{"formula": "AlN", "case": "B replacing Al adjacent to Zr replacing Al, charge -1, spin 1, about Cs symmetry, nucleus: Al with 4 N at 1.83 to 1.92 Å, 3.45 Å from the atom with the most spin, mean of 2 alike", "xc": "r²SCAN on HSE06 geometries", "remark": "sensitive to the k-mesh", "quadrupole coupling eQVzz/h of ²⁷Al [MHz]": -5.79, "net spin on the atom (in its Voronoi cell) [electrons]": 0.014}